Os₂BaO₈ in #12 | r²SCAN+rVV10 | E_above_hull 56 meV atom⁻¹ | cohesive energy E_c 5.32 eV per atom | ρ 6.30 g/cm3 | formation energy per atom including spin-orbit coupling -1.482 eV per atom
Cu₃LaTe₃ in #148 | r²SCAN+rVV10 shifted to the HSE06 gap | computed E_onset − E_g 0.69 eV | energy at which direct absorption first reaches 10 per micrometre 2.01 eV | direct absorption coefficient at 589 nm 19 per μm | photovoltaic efficiency limit of a 0.5 μm film from direct optical transitions 14.5 %
NiCuS₄ in #15 | HSE06 hybrid DFT | computed VBM–CBM gap 0.35 eV
rubidium tetraiodozincate in #11 | r²SCAN+rVV10 | bulk modulus 12 GPa
Pb₂AlZr₅ in #140 | r2SCAN meta-GGA | magnetization M 0.09 μB per atom
CaMg2FeH8 in P-3m1 | r2SCAN meta-GGA | formation energy from the elements -0.41 eV per atom
NbCsOBr₄ in #5 | r²SCAN+rVV10 | bromine 4p occupation number per atom 5.4 | centroid of the occupied Br 4p PDOS (E_VBM = 0) -1.31 eV
PbSe in P63/mmc | r²SCAN shifted to the HSE06 gap + SOC | n_⊥c (λ = 589 nm) 3.75 | real part of the refractive index for E ∥ c at 589 nm 5.44 [experiment: PbSe (Fm-3m): refractive index = 4.49 (at 25000 nm); PbSe (rock salt, Fm-3m): refractive index = 4.8 (300 K)]
Ti₄BaTe₈ in #166 | r2SCAN meta-GGA | MFA critical temperature T_c 325 K | Curie–Weiss θ 324 K
Cr₂CuCaBa₂F₁₄ in #15 | r²SCAN+U | stiffness coefficient c11 95.8 GPa | stiffness coefficient c12 48.3 GPa | stiffness coefficient c13 31.5 GPa | stiffness coefficient c22 108 GPa | stiffness coefficient c23 38.0 GPa | stiffness coefficient c33 113 GPa
Ag₂CeRb₂Te₄ in #12 | r²SCAN+rVV10 | electron DOS mass m_de 24 mₑ | N_C (300 K) 3e+21 cm⁻³ | E_CB2 − E_CB1 0.01 eV | hole effective mass 1.0 mₑ | DOS effective mass m*_DOS (holes) 2.6 mₑ | valence-band effective DOS at 300 K 1e+20 cm⁻³
AgTiO(PO4) in C2/c | r2SCAN meta-GGA | atomic volume 11.7 Å3/atom